DFT results

- Li14Cu12Te13 (space group R3, #146): r2SCAN+rVV10 energy of formation -0.64 eV per atom
- ZnH(OH) (space group P3m1, #156): r2SCANh energy of formation -0.75 eV per atom
- Li2TlCa4InO8 (space group I4mm, #107): r2SCAN+rVV10 energy of formation -2.42 eV per atom
- double perovskite Ba2ScNbO6: r²SCAN energy of formation -3.42 eV per atom
- Gd12CuIn3O24 (space group R-3, #148): r²SCAN energy of formation -3.18 eV per atom
- BiSbSeS2 (space group Pnma, #62): HSE06+D3 energy of formation -0.35 eV per atom
- LiGaO2 (space group Pbam, #55): r2SCAN+rVV10 energy of formation -2.24 eV per atom
- Ir2PbSn3Ge2 (space group P21/c, #14): r²SCAN energy of formation -0.11 eV per atom
- TiRh3Al2 (space group P4/nmm): r²SCAN energy of formation -1.10 eV per atom
- SrLaScIrSiO3 (space group P4/nmm, #129): r²SCAN energy of formation -2.72 eV per atom
- Co31Pt9Cu6Ge2 (space group Cm, #8): r²SCAN energy of formation -0.07 eV per atom
- Ca7Cu16NiO32 (space group C2, #5): r2SCAN+U energy of formation -1.38 eV per atom
- CaCo(BO3)2 (space group R-3, #148): r²SCAN energy of formation -2.28 eV per atom
- Ti5Fe2Ru8Sn2Si3 (space group C2/m): r2SCAN+rVV10 energy of formation -0.72 eV per atom
- AlO(OH) (space group Pmn21, #31): r²SCAN energy of formation -2.48 eV per atom [experiment: AlO(OH) (boehmite, Cmcm): formation enthalpy = -1000 kJ/mol, or -2.591 eV/atom (298 K)]
- LaYO3 (space group C2/m): GGA-PBEsol energy of formation -3.52 eV per atom